Relaxed structures from a DFT study of Gd on Zr's site in HfZrO4 (P21)

They can include metastable forms and reference structures, such as a clean host or a free molecule. Learned potentials proposed many of the starting structures, and made any amorphous part.

A periodic cell (GdHf16O64Zr15, charge +1), relaxed in r2SCAN with forces of up to 0.37 eV/Å left:
96
Lattice="-0.0046 0 10.5321 10.0993 0 5.2652 -0.0023 10.1551 5.266" pbc="T T T"
O 2.192 0.586 1.882
Gd 1.113 2.524 2.469
O 2.774 3.424 3.742
O 5.287 1.267 3.855
O 0.158 6.395 3.86
O 0.132 1.216 3.981
O 0.071 3.9 4.125
O 2.881 0.773 4.54
O 7.895 0.698 4.57
Hf 4.151 2.416 5.137
O 2.38 3.471 5.2
Hf 1.174 0.023 5.44
Hf 1.109 5.229 5.358
O 7.167 3.214 5.937
O 2.163 8.3 5.953
O 4.928 1.198 6.501
O 9.845 1.212 6.458
O 4.838 6.336 6.463
O 0.051 3.801 6.68
O 4.847 3.771 6.676
O 2.218 0.843 7.105
O 2.157 5.75 7.126
O 7.223 0.67 7.216
O 7.179 5.757 7.187
Zr 6.218 7.609 7.735
Zr 6.254 2.519 7.78
Zr 1.182 7.605 7.752
Zr 1.11 2.465 7.899
Zr 3.86 0.005 8.066
Zr 3.852 5.102 8.063
Zr 8.899 5.093 8.063
Zr 3.867 10.135 8.064
O 2.875 3.26 8.503
O 7.94 3.227 8.604
O 2.899 8.305 8.605
O 7.919 8.317 8.613
O 5.203 1.264 9.129
O 0.168 6.32 9.122
O 5.225 6.35 9.144
O 0.138 1.243 9.176
O 0.216 8.855 9.344
O 5.246 8.88 9.341
O 0.19 3.786 9.366
O 5.231 3.811 9.354
O 2.778 0.796 9.78
O 7.853 0.77 9.84
O 2.82 5.848 9.802
O 7.868 5.845 9.829
Hf 3.862 2.544 10.352
Hf 8.934 2.532 10.39
Hf 3.869 7.623 10.365
Hf 8.916 7.634 10.36
Hf 1.156 5.091 10.709
Hf 6.218 5.099 10.708
Hf 6.278 10.084 10.725
O 2.259 3.365 11.217
O 7.288 3.331 11.253
O 7.248 8.323 11.255
O 2.218 8.4 11.25
O 4.842 1.286 11.719
O 9.843 6.348 11.742
O 4.844 6.356 11.749
O 9.888 1.282 11.801
O 4.835 3.808 11.979
O 4.869 8.863 11.952
O 9.909 8.858 11.952
O 7.185 0.712 12.448
O 2.161 5.799 12.453
O 7.189 5.765 12.483
Zr 6.251 2.561 12.97
Zr 1.186 7.65 12.994
Zr 6.244 7.629 13.023
Zr 8.922 5.053 13.326
Zr 3.906 5.187 13.336
Zr 8.918 10.138 13.364
O 7.984 3.204 13.854
O 7.941 8.317 13.899
O 2.875 8.388 13.885
O 5.241 6.369 14.42
O 5.27 3.817 14.563
O 0.177 8.891 14.588
O 5.238 8.896 14.599
O 2.817 5.942 15.025
O 7.903 5.787 15.102
Hf 3.865 7.638 15.639
Hf 8.928 7.608 15.638
Hf 8.888 2.534 15.667
Hf 6.224 5.075 15.977
Hf 1.154 10.119 15.991
Hf 6.209 10.151 15.968
O 7.252 8.351 16.51
O 9.91 6.382 17.016
O 9.789 3.864 17.125
O 4.859 8.877 17.202
O 9.927 8.911 17.197
Zr 8.872 10.145 18.594

A periodic cell (GdHf16O64Zr15, charge +1), relaxed in r2SCAN with forces of up to 0.48 eV/Å left:
96
Lattice="-0.0046 0 10.5321 10.0993 0 5.2652 -0.0023 10.1551 5.266" pbc="T T T"
O 2.102 0.407 1.893
Gd 1.08 2.498 2.415
Zr 3.906 0.038 2.741
O 2.97 2.021 3.592
O 0.203 6.377 3.859
O 0.129 1.211 3.984
O 5.327 1.305 3.974
O 0.186 3.866 4.093
O 2.889 5.751 4.507
O 7.926 0.725 4.571
O 2.845 0.87 4.552
Hf 4.032 2.598 5.323
Hf 6.243 0.018 5.437
Hf 1.189 5.118 5.435
O 7.169 3.225 5.926
O 2.252 3.313 5.918
O 2.141 8.234 5.876
O 9.835 1.238 6.439
O 4.86 6.353 6.454
O 4.874 1.269 6.552
O 4.931 3.847 6.756
O 2.167 0.734 7.113
O 7.203 0.685 7.21
O 2.169 5.797 7.188
O 7.224 5.803 7.165
Zr 1.186 2.561 7.737
Zr 6.232 7.642 7.719
Zr 1.192 7.652 7.719
Zr 6.286 2.534 7.805
Zr 3.853 0.009 8.081
Zr 3.866 5.128 8.093
Zr 8.946 5.119 8.055
O 2.904 3.265 8.593
O 7.989 3.26 8.593
O 2.905 8.347 8.598
O 7.933 8.319 8.601
O 0.182 1.292 9.124
O 5.214 1.286 9.15
O 0.177 6.354 9.109
O 5.246 6.381 9.134
O 0.214 3.816 9.291
O 0.18 8.864 9.333
O 5.234 8.934 9.303
O 5.255 3.832 9.374
O 2.819 0.759 9.812
O 7.846 0.793 9.825
O 7.906 5.821 9.821
O 2.847 5.867 9.83
Hf 3.869 2.568 10.348
Hf 3.863 7.669 10.332
Hf 8.927 2.576 10.38
Hf 8.935 7.622 10.356
Hf 6.21 0.024 10.692
Hf 1.159 5.096 10.679
Hf 6.251 5.105 10.704
Hf 1.008 10.148 10.762
O 7.243 3.305 11.246
O 2.269 3.368 11.246
O 2.199 8.43 11.214
O 7.246 8.356 11.209
O 4.821 1.306 11.746
O 9.892 6.347 11.727
O 4.866 6.408 11.721
O 9.835 1.296 11.794
O 9.946 3.817 11.932
O 4.86 8.922 11.909
O 9.886 8.869 11.917
O 4.847 3.845 11.993
O 7.153 0.714 12.47
O 2.165 5.782 12.46
O 7.199 5.816 12.46
Zr 6.211 2.553 13.025
Zr 1.18 7.641 12.99
Zr 6.253 7.695 12.975
Zr 8.925 5.102 13.307
Zr 3.97 5.276 13.255
Zr 8.912 10.151 13.342
Zr 8.875 0.03 13.36
O 2.916 8.292 13.843
O 7.897 3.283 13.888
O 7.938 8.338 13.882
O 5.286 6.413 14.393
O 5.049 3.88 14.591
O 0.181 8.891 14.557
O 5.23 8.92 14.586
O 7.911 5.809 15.101
Hf 8.915 2.571 15.61
Hf 3.875 7.612 15.625
Hf 8.904 7.601 15.623
Hf 1.144 10.12 15.945
Hf 6.244 5.087 15.977
O 7.233 8.376 16.483
O 9.942 6.403 16.995
O 9.784 3.899 17.068
O 4.833 8.902 17.174
O 9.884 8.916 17.189

A periodic cell (GdHf32O128Zr31, charge +1), relaxed in r2SCAN:
192
Lattice="10.1016 -10.1551 -0.0009 -10.1016 -10.1551 0.0009 -10.097 0 -10.5312" pbc="T T T"
Hf -13.985 -15.242 -10.368
Hf -8.924 -15.22 -10.355
Hf -19.028 -10.181 -10.354
Hf -13.989 -10.157 -10.352
Hf -3.872 -10.145 -10.362
Hf -8.923 -5.073 -10.352
Hf -8.93 -10.159 -10.337
Hf -13.979 -5.053 -10.349
O -7.904 -6.882 -9.866
O -2.888 -6.906 -9.857
O -7.914 -1.861 -9.855
O -7.818 -16.94 -9.814
O -2.843 -11.956 -9.835
O -12.944 -11.95 -9.821
O -7.889 -11.932 -9.823
O -12.968 -6.854 -9.83
O -5.262 -8.868 -9.358
O -0.254 -8.938 -9.352
O -10.276 -13.928 -9.316
O -5.247 -13.931 -9.311
O -15.348 -8.872 -9.317
O -10.296 -8.877 -9.318
O -10.297 -3.816 -9.33
O -5.251 -3.808 -9.338
O -10.381 -16.443 -9.221
O -5.255 -16.482 -9.066
O -15.33 -11.433 -9.129
O -10.275 -11.409 -9.116
O -5.227 -11.406 -9.129
O -0.185 -11.447 -9.122
O -10.284 -6.347 -9.108
O -5.246 -6.339 -9.134
O -7.919 -19.738 -8.636
O -13.014 -14.536 -8.613
O -7.926 -14.505 -8.599
O -2.893 -14.514 -8.602
O -2.92 -9.477 -8.593
O -12.983 -9.427 -8.615
O -7.939 -9.434 -8.617
O -7.944 -4.392 -8.608
Gd -8.98 -17.787 -8.056
Zr -13.97 -12.695 -8.062
Zr -8.897 -12.657 -8.06
Zr -3.846 -12.646 -8.069
Zr -13.942 -7.59 -8.08
Zr -8.909 -7.598 -8.058
Zr -3.874 -7.608 -8.072
Zr -8.913 -2.535 -8.062
Zr -11.307 -15.224 -7.747
Zr -6.183 -15.102 -7.715
Zr -16.335 -10.187 -7.732
Zr -1.193 -10.161 -7.719
Zr -11.275 -10.128 -7.733
Zr -6.227 -10.122 -7.736
Zr -11.276 -5.063 -7.726
Zr -6.227 -5.065 -7.728
O -12.274 -11.957 -7.179
O -2.143 -11.991 -7.177
O -7.193 -11.935 -7.191
O -12.243 -6.913 -7.185
O -7.199 -6.905 -7.191
O -2.164 -6.934 -7.203
O -7.193 -1.856 -7.182
O -7.328 -16.87 -6.763
O -9.94 -13.912 -6.677
O -4.841 -13.926 -6.655
O -14.912 -8.889 -6.667
O -9.909 -8.866 -6.667
O -4.878 -8.866 -6.669
O -9.918 -3.807 -6.665
O -4.872 -3.802 -6.664
O 0.126 -8.94 -6.558
O -4.825 -16.49 -6.482
O -9.9 -11.4 -6.467
O -4.841 -11.399 -6.469
O 0.216 -11.437 -6.458
O -9.896 -6.336 -6.459
O -4.845 -6.335 -6.455
O -14.951 -11.429 -6.449
O 0.066 -6.253 -6.406
O -2.19 -14.496 -5.953
O -7.278 -14.346 -6.022
O -12.27 -9.428 -5.952
O -7.249 -9.4 -5.962
O -2.236 -9.402 -5.958
O 2.876 -9.371 -5.996
O -7.251 -4.333 -5.957
O -2.221 -4.297 -5.979
Hf -5.948 -17.894 -5.394
Hf -11.281 -12.662 -5.45
Hf -1.159 -12.687 -5.427
Hf -6.219 -12.647 -5.428
Hf -11.256 -7.608 -5.428
Hf -6.221 -7.605 -5.431
Hf -1.179 -7.626 -5.42
Hf -6.219 -2.544 -5.419
O -7.727 -16.842 -5.317
Hf -8.993 -15.076 -5.176
Hf -3.849 -15.227 -5.082
Hf -13.899 -10.226 -5.079
Hf -8.922 -10.139 -5.091
Hf -3.888 -10.146 -5.091
Hf 1.175 -10.133 -5.095
Hf -8.924 -5.073 -5.093
Hf -3.87 -5.065 -5.089
O -2.864 -17.057 -4.568
O -7.908 -11.944 -4.562
O -2.839 -11.949 -4.555
O -7.895 -6.862 -4.557
O 2.229 -11.906 -4.542
O -2.795 -6.832 -4.528
O -2.839 -1.821 -4.54
O -5.243 -13.968 -4.076
O -0.188 -13.947 -4.056
O -10.284 -8.871 -4.061
O -5.245 -8.871 -4.06
O -5.238 -3.813 -4.054
O -0.239 -3.786 -4.066
O 4.95 -8.958 -4.035
O -0.208 -8.873 -3.996
O -5.235 -16.547 -3.863
O -0.187 -16.49 -3.866
O -10.276 -11.416 -3.859
O -5.234 -11.419 -3.857
O -0.163 -11.405 -3.858
O -5.214 -6.345 -3.851
O 4.888 -11.449 -3.84
O 0.061 -6.343 -3.838
O -7.934 -14.537 -3.413
O 2.229 -9.306 -3.425
O -2.849 -19.613 -3.336
O -2.892 -14.538 -3.337
O 2.166 -14.506 -3.343
O -7.938 -9.443 -3.34
O -2.908 -9.446 -3.333
O -2.887 -4.384 -3.322
Zr -3.818 -17.781 -2.761
Zr -8.915 -12.687 -2.795
Zr -3.872 -12.687 -2.797
Zr 1.183 -12.682 -2.79
Zr -8.916 -7.603 -2.791
Zr -3.872 -7.606 -2.782
Zr -3.859 -2.551 -2.765
Zr 1.11 -7.691 -2.638
Zr -6.237 -15.207 -2.487
Zr -1.165 -15.212 -2.457
Zr -1.228 -10.174 -2.46
Zr 3.871 -10.161 -2.47
Zr -6.237 -10.138 -2.458
Zr -6.239 -5.072 -2.46
Zr -1.173 -5.097 -2.474
Zr -11.261 -10.15 -2.449
O 2.869 -6.893 -2.041
O -2.139 -17.048 -1.919
O -7.208 -11.992 -1.931
O -2.161 -12.002 -1.921
O 2.879 -11.948 -1.91
O -7.194 -6.906 -1.926
O -2.125 -6.936 -1.932
O -2.154 -1.836 -1.911
O -4.868 -13.964 -1.408
O 0.181 -13.954 -1.395
O -9.919 -8.884 -1.392
O -4.867 -8.883 -1.397
O 0.143 -8.914 -1.353
O 5.211 -8.889 -1.414
O -4.871 -3.805 -1.38
O 0.184 -3.833 -1.417
O -4.876 -16.501 -1.216
O 0.229 -16.497 -1.22
O -9.9 -11.443 -1.199
O -4.858 -11.422 -1.197
O 0.189 -11.423 -1.189
O 5.241 -11.417 -1.192
O -4.846 -6.339 -1.173
O 0.169 -6.366 -1.144
O 2.799 -9.373 -0.751
O -2.201 -14.495 -0.69
O 2.841 -14.452 -0.712
O -7.262 -9.402 -0.702
O -2.221 -9.416 -0.691
O 7.876 -9.399 -0.718
O -2.2 -4.354 -0.706
O 2.845 -4.354 -0.731
Hf -1.17 -17.759 -0.165
Hf -6.225 -12.705 -0.176
Hf -1.174 -12.697 -0.155
Hf 3.871 -12.678 -0.17
Hf -6.228 -7.61 -0.164
Hf 3.873 -7.609 -0.188
Hf -1.17 -2.551 -0.168
Hf -1.205 -7.62 -0.126

A periodic cell (GdHf16O64Zr15, charge +1), relaxed in HSE06 with forces of up to 0.16 eV/Å left:
96
Lattice="-0.0046 0 10.5321 10.0993 0 5.2652 -0.0023 10.1551 5.266" pbc="T T T"
O 2.215 0.585 1.873
Gd 1.126 2.515 2.479
O 5.28 1.267 3.845
O 2.774 3.442 3.771
O 0.159 6.386 3.848
O 0.118 1.204 3.975
O 0.053 3.897 4.125
O 2.876 0.782 4.513
O 7.902 0.701 4.558
Hf 4.15 2.414 5.136
O 2.367 3.462 5.163
Hf 1.176 0.02 5.442
Hf 1.11 5.231 5.36
O 7.163 3.211 5.954
O 2.152 8.291 5.962
O 4.94 1.193 6.504
O 9.855 1.203 6.462
O 4.851 6.332 6.468
O 0.054 3.797 6.699
O 4.849 3.767 6.686
O 2.24 0.873 7.092
O 2.175 5.769 7.125
O 7.239 0.684 7.216
O 7.201 5.778 7.187
Zr 6.218 7.603 7.738
Zr 6.255 2.512 7.781
Zr 1.18 7.602 7.752
Zr 1.109 2.462 7.899
Zr 3.857 0 8.064
Zr 3.854 5.098 8.06
Zr 8.897 5.082 8.063
Zr 3.866 10.127 8.066
O 2.856 3.284 8.493
O 7.916 3.244 8.605
O 2.879 8.324 8.609
O 7.898 8.336 8.617
O 5.195 1.261 9.112
O 0.168 6.313 9.107
O 5.222 6.346 9.13
O 0.138 1.24 9.161
O 5.218 3.809 9.348
O 0.203 8.847 9.341
O 5.233 8.877 9.339
O 0.182 3.781 9.36
O 2.78 0.8 9.764
O 7.85 0.766 9.828
O 2.826 5.847 9.79
O 7.875 5.842 9.817
Hf 3.862 2.538 10.345
Hf 8.922 2.524 10.39
Hf 3.863 7.617 10.363
Hf 8.909 7.625 10.36
Hf 1.162 5.083 10.708
Hf 6.223 5.091 10.71
Hf 6.283 10.079 10.725
O 2.26 3.367 11.22
O 7.274 3.325 11.265
O 7.242 8.321 11.268
O 2.214 8.403 11.264
O 4.851 1.287 11.726
O 9.856 6.346 11.746
O 9.896 1.281 11.809
O 4.856 6.352 11.758
O 4.841 3.809 11.999
O 4.874 8.859 11.968
O 9.911 8.852 11.969
O 7.205 0.73 12.448
O 2.187 5.819 12.453
O 7.213 5.786 12.481
Zr 6.252 2.558 12.975
Zr 1.184 7.644 12.995
Zr 6.244 7.626 13.024
Zr 8.926 5.048 13.325
Zr 3.915 5.193 13.334
Zr 8.914 10.131 13.362
O 7.969 3.223 13.856
O 7.922 8.335 13.902
O 2.849 8.415 13.887
O 5.24 6.367 14.402
O 5.271 3.816 14.561
O 0.16 8.886 14.585
O 5.222 8.895 14.598
O 2.822 5.947 15.012
O 7.916 5.782 15.093
Hf 3.859 7.635 15.64
Hf 8.922 7.6 15.64
Hf 8.887 2.53 15.67
Hf 6.233 5.069 15.98
Hf 1.157 10.11 15.989
Hf 6.21 10.146 15.972
O 7.243 8.346 16.521
O 9.927 6.383 17.022
O 9.793 3.861 17.138
O 4.86 8.871 17.22
O 9.93 8.909 17.215
Zr 8.871 10.141 18.596

A periodic cell (GdHf16O64Zr15, charge +1), relaxed in DD-RSH-CAM with forces of up to 0.13 eV/Å left:
96
Lattice="-0.0046 0 10.5321 10.0993 0 5.2652 -0.0023 10.1551 5.266" pbc="T T T"
O 2.243 0.597 1.846
Gd 1.139 2.495 2.49
O 5.256 1.263 3.822
O 2.773 3.468 3.765
O 0.147 6.37 3.836
O 0.098 1.185 3.966
O 0.043 3.881 4.139
O 7.881 0.722 4.545
O 2.849 0.806 4.488
Hf 4.139 2.4 5.129
O 2.394 3.492 5.157
Hf 1.172 0.014 5.442
Hf 1.109 5.224 5.353
O 7.183 3.232 5.974
O 2.168 8.302 5.978
O 4.955 1.182 6.482
O 9.87 1.192 6.451
O 4.864 6.321 6.454
O 0.07 3.799 6.721
O 4.858 3.751 6.7
O 2.259 0.9 7.072
O 2.19 5.785 7.109
O 7.257 0.706 7.202
O 7.222 5.798 7.175
Zr 6.223 7.589 7.744
Zr 6.257 2.498 7.78
Zr 1.185 7.59 7.758
Zr 1.109 2.451 7.909
Zr 3.851 5.087 8.054
Zr 8.893 5.063 8.062
Zr 3.862 10.114 8.061
O 2.836 3.306 8.504
O 7.894 3.266 8.62
O 2.861 8.343 8.624
O 7.874 8.359 8.639
O 0.12 1.228 9.147
O 5.173 1.257 9.087
O 0.154 6.301 9.092
O 5.206 6.341 9.113
O 0.174 3.768 9.375
O 5.203 3.803 9.361
O 0.19 8.832 9.361
O 5.218 8.871 9.358
O 2.756 0.825 9.74
O 7.825 0.785 9.81
O 2.807 5.866 9.77
O 7.86 5.856 9.805
Hf 3.857 2.526 10.345
Hf 8.912 2.507 10.39
Hf 3.855 7.606 10.366
Hf 8.903 7.612 10.365
Hf 1.167 5.074 10.706
Hf 6.226 5.079 10.707
Hf 6.288 10.066 10.722
O 2.281 3.386 11.239
O 7.294 3.34 11.283
O 7.264 8.34 11.291
O 2.233 8.427 11.282
O 4.87 1.282 11.705
O 4.868 6.344 11.745
O 9.868 6.342 11.733
O 9.906 1.279 11.8
O 4.866 3.808 12.015
O 9.93 8.845 11.992
O 4.891 8.85 11.991
O 7.225 0.749 12.436
O 2.21 5.846 12.433
O 7.23 5.805 12.468
Zr 6.257 2.549 12.98
Zr 1.19 7.632 13.002
Zr 6.249 7.615 13.03
Zr 8.924 5.037 13.321
Zr 3.916 5.187 13.324
Zr 3.847 10.146 13.32
Zr 8.909 10.116 13.357
O 7.953 3.243 13.873
O 2.825 8.442 13.903
O 7.903 8.354 13.92
O 5.225 6.361 14.383
O 5.266 3.807 14.576
O 0.142 8.872 14.605
O 5.206 8.89 14.616
O 2.804 5.968 14.99
O 7.901 5.796 15.08
Hf 3.853 7.623 15.642
Hf 8.917 7.586 15.646
Hf 8.886 2.52 15.676
Hf 6.239 5.056 15.978
Hf 1.163 10.098 15.984
Hf 6.213 10.135 15.971
O 7.262 8.364 16.541
O 9.945 6.379 17.008
O 9.807 3.854 17.153
O 4.875 8.862 17.24
O 9.948 8.906 17.239
Zr 8.866 10.13 18.596
